First-principles data

CmAt3 (space group R-3) / r2SCAN+rVV10 / formation energy per atom -1.25 eV/atom
monoclinic RbPbPO4 (space group P21/m, monoclinic) / r2SCAN meta-GGA / formation energy per atom -2.19 eV/atom
orthorhombic La3UO7 (space group Cmcm, orthorhombic) / r2SCAN+U / formation energy per atom -3.82 eV/atom
monoclinic Ba2V5O8(PO4)4 (space group Cm, monoclinic) / r2SCAN+U / formation energy per atom -2.61 eV/atom
orthorhombic MnSn3 (space group Cmce, orthorhombic) / r2SCAN meta-GGA / formation energy per atom 0.05 eV/atom
Sc3MnPt4 (space group P4/mmm) / r2SCAN meta-GGA / formation energy per atom -1.15 eV/atom
orthorhombic TaCrMn (space group Imma, orthorhombic) / r2SCAN meta-GGA / formation energy per atom 0.00 eV/atom
monoclinic Rb3MoF7 (space group Cm, monoclinic) / r2SCAN+U / formation energy per atom -2.98 eV/atom
triclinic Mg2VWO6 (space group P1, triclinic) / r2SCAN+U / formation energy per atom -2.59 eV/atom
monoclinic HfIr (space group P21/m, monoclinic) / r2SCAN meta-GGA / formation energy per atom -1.00 eV/atom; vs measured: HfIr (phase not stated): formation enthalpy -196.1 kJ/mol (crystal structure not reported)
tetragonal Ti2V2Zn (space group I4/mmm, tetragonal) / r2SCAN meta-GGA / formation energy per atom -0.10 eV/atom
monoclinic Mg8PdSi2 (space group C2/m, monoclinic) / r2SCAN meta-GGA / formation energy per atom -0.17 eV/atom
tetragonal Fr2MnBr5 (space group I4mm, tetragonal) / r2SCAN+U+rVV10 / formation energy per atom -1.48 eV/atom
tetragonal HfTiNbSn (space group P4mm, tetragonal) / r2SCAN meta-GGA / formation energy per atom -0.28 eV/atom
Cs2PdPoO6 (space group P-3m1) / r2SCAN meta-GGA / formation energy per atom -1.03 eV/atom
tetragonal CrPdPt2 (space group P4/mmm, tetragonal) / r2SCAN meta-GGA / formation energy per atom -0.28 eV/atom
tetragonal Hf2NiPdCu2Ga2 (space group P-4m2, tetragonal) / r2SCAN meta-GGA / formation energy per atom -0.47 eV/atom
triclinic Na6AuF12 (space group P-1, triclinic) / r2SCAN meta-GGA / formation energy per atom -2.19 eV/atom
monoclinic HfAu5 (space group C2/m, monoclinic) / r2SCAN meta-GGA / formation energy per atom -0.30 eV/atom
trigonal Ba3AgRu2O9 (space group P-3m1, trigonal) / r2SCAN meta-GGA / formation energy per atom -1.90 eV/atom
triclinic Gd6RuCl10 (space group P-1, triclinic) / r2SCAN+rVV10 / formation energy per atom -2.19 eV/atom
tetragonal Pb2HfO6 (space group P42/mnm, tetragonal) / r2SCAN meta-GGA / formation energy per atom -1.87 eV/atom
triclinic Pd13P2 (space group P-1, triclinic) / r2SCAN meta-GGA / formation energy per atom -0.27 eV/atom
cubic La17Al4Si9N33 (space group F-43m, cubic) / r2SCAN meta-GGA / formation energy per atom -1.59 eV/atom